Compound; Symmetry; Functional; Computed band gap [eV]
Na3AgU2S6; C2/m; r²SCAN; 0.00